Calculated properties

[PET-OMAD-S (machine-learned potential)] CaSc4Ga5 (space group P4/mmm): volume = 19.1 A^3/atom
[DFT (r2SCAN)] RhSi2 (rhodium silicide) (space group Cmce), neutral missing Rh atom (VRh), 48-site supercell: mean outward relaxation of the nearest neighbours around the defect = -0.096 Å, maximum atomic displacement in the host lattice = 0.176 Å